Calculated properties

compound & space group & case & theory & result \\
\hline
gallium(III) nitride & P6_3mc & ordered alloy formed by replacing 1 out of every 8 Ga atoms with B, hexagonal wurtzite, P3m1-symmetric Ga7BN8 cell with no net charge, stretched along [0001], free of lateral and shear stress & r2SCAN & transverse strain along [2-1-10] at 8.4% tensile strain -1.2 %; transverse strain along [2-1-10] at 8.8% tensile strain -1.2 %; transverse strain along [2-1-10] at 10% tensile strain -1.3 % \\
platinum dialuminide & Fm-3m & C1 (fluorite) structure, fully relaxed tensile deformation in the [221] direction & r2SCAN & transverse strain along [1-10] at 1% tensile strain -0.3 %; transverse strain along [1-10] at 2.5% tensile strain -0.7 %; transverse strain along [1-10] at 5% tensile strain -1.2 %; transverse strain along [1-10] at 7.5% tensile strain -1.7 %; transverse strain along [1-10] at 10% tensile strain -1.6 % \\